Computed values

orthorhombic Be₂CdS₃ (Cmc2₁) by DFT (r2SCAN) -> density 3.61 g/cm³, energy above competing phases 28 meV/atom, cohesive energy 3.98 eV/atom
CuAsS2 (Pnma) by r2SCAN+rVV10 -> magnetic moment 0.00 μB per atom
GeAs (I4mm) by DFT (r2SCAN) -> formation energy 0.09 eV per atom
tetragonal Nb₂TaO₆ (P4₂/mnm) by DFT (r2SCAN) -> energy above competing phases 37 meV/atom, states at Fermi level 0.24 per eV per atom
tetragonal Be₄Pt₂Ni₃ (I4/mmm) by DFT (r2SCAN) -> bulk modulus 210 GPa
monoclinic IrSrBa (P2₁/m), (102̄) face by r2SCAN+rVV10 -> surface energy 0.43 J/m²
rhombohedral AlCuF₆ (R3̄) by DFT (r2SCAN) -> formation energy -2.73 eV per atom
orthorhombic Li₂GeSe₃ (Cmc2₁) by r2SCAN+rVV10 -> bulk modulus 32 GPa
tetragonal Sc₂O₂Te (I4/mmm), face: (0 0 1) by r2SCAN+rVV10 -> elongation of the equilibrium shape 1, share of the equilibrium shape on {001} 16 %
tetragonal ZnCd₃Te₄ (I4̄2m), (102) face by r2SCAN+rVV10 -> ionization energy 5.49 eV
NiSi2 (Fm-3m) by DFT (r2SCAN) -> root-mean-square Fermi velocity 7.34 10⁵ m/s, plasma frequency along a 5.46 eV, plasma frequency along b 5.46 eV, plasma frequency along c 5.46 eV
tetragonal Ir₄LaCsSi₄ (P4/nmm), (001) face by DFT (r2SCAN) -> surface energy 0.34 J/m²
PoS (Cccm) by r2SCAN+rVV10 -> bulk modulus 47 GPa
Ca3MgTe4 (P-3m1) by r2SCAN+rVV10 -> volume 30.6 Å³ per atom
hexagonal Ga₄SeS₃ (P6₃/mmc) by DFT (r2SCAN) -> density 3.98 g/cm³, energy above competing phases 4 meV/atom, cohesive energy 3.58 eV/atom
triclinic MoNb₁₅Ni₈O₄₈ (P1) by r2SCAN+U -> bulk modulus 168 GPa
PdInSn (Cmce) by RPBE -> adsorption energy of C by RPBE 4.01 eV, adsorption energy of CH3 by RPBE 0.81 eV, adsorption energy of C less that of CH3 by RPBE 3.21 eV
orthorhombic IrY₃O (Cmcm), (132) face by DFT (r2SCAN) -> surface energy 1.07 J/m²
trigonal Hf₆Na₂P₃Te₆ (P3̄1m), (0001) face by r2SCAN+rVV10 -> work function 1.71 eV
orthorhombic Ta₂Hf₂O₉ (Ima2), start: r²SCAN by GW (G0W0 from r2SCAN) -> calculated band gap 4.47 eV
orthorhombic PtY₂ (Pnma), interstitial hydrogen atom by DFT (r2SCAN) -> binding energy of one added H atom 0.60 eV, volume that one added H atom takes up 0.7 Å³, change of the cell's net moment with one H atom added 0.00 μB
RbKTa2Te2O12 (Imm2) by hybrid DFT (HSE06) -> formation energy -1.99 eV per atom
rhombohedral MoHfC₂ (R3m) by DFT (r2SCAN) -> formation energy -0.53 eV per atom
Ga3HfSe3S2 (P3m1) by DFT (r2SCAN) -> bulk modulus 24 GPa
Ti8ON4 (P-4m2) by DFT (r2SCAN) -> density 5.05 g/cm³, energy above competing phases 53 meV/atom, cohesive energy 6.26 eV/atom, states at Fermi level 0.60 per eV per atom
orthorhombic Bi₂SiO₄ (Ccce) by r2SCAN+rVV10 -> calculated band gap 1.56 eV
NaCa2Ir2O7 (Cmc21), (100) surface by DFT (r2SCAN) -> adsorption energy of whole H2O in r2SCAN -0.97 eV
Pr2ZrS5 (Pnma), (011) surface by the study of adsorption in HSE06+D4 (starting from r2SCAN+rVV10's structures) -> adsorption energy of CO by HSE06+D4 -0.51 eV
tetragonal Ir₂KB₂ (I4/mmm) by the RPA on formation and cohesion (on r2SCAN's orbitals) -> formation energy by the RPA -0.20 eV per atom
GaAlSi2Se2 (R-3m) by r2SCAN+rVV10 -> formation energy -0.51 eV per atom
orthorhombic V₂SiO₄ (Pmma), neutral vacant silicon site by DFT (r2SCAN) -> change of the net moment by a vacancy 0.08 μB
Zr5Ge3Te (P21/c), (100) surface by DFT (r2SCAN) -> surface energy 0.48 J/m²